amorphous SiO2 surface bearing 4.1 OH groups per nm², reaction O-H* + Ru(EtCp)2 → O-Ru(EtCp)* + EtCpH (Ru(EtCp)2 = bis(ethylcyclopentadienyl)ruthenium) at a full inhibitor layer of 1,2,4-triazole (bound by triazole + OH* → C2H2N3* + H2O; 3.4 per nm²), 1.45 nm² periodic slab, gas held at 10 Pa / transition-state theory on HSE06-D3(BJ)//r²SCAN+rVV10 (remark: not checked against measurements; from a constrained structure, not a true saddle; one patch of a glass that a learned potential made; the slab has a lower form; with estimated vibrations) / lg(k/s⁻¹) for the reaction starting from the adsorbed state, 250 °C -50.2
amorphous Si3N4 with surface densities of 4.3 NH2 and 4.3 NH per nm², reaction N-H* + HfCp2Cl2 → N-Hf(C5H5)Cl2* + CpH (HfCp2Cl2 = dichlorobis(cyclopentadienyl)hafnium), 1.16 nm² periodic slab, gas held at 10 Pa / transition-state theory on rev-vdW-DF2//r²SCAN+rVV10 (remark: this method missed its lab check on sticking probabilities; a higher saddle may lie on the way; its edge-sharing tetrahedra may be unusually reactive; one patch of a glass that a learned potential made; the adsorbed and transition states count from slightly different forms of the surface; the slab has a lower form; with estimated vibrations) / lg(k/s⁻¹) for the reaction starting from the adsorbed state, 250 °C -4.1